MgCaSe$_{2}$ (Cmcm) was studied in r2SCAN meta-GGA, where its electron effective mass equals 0.31 m_0.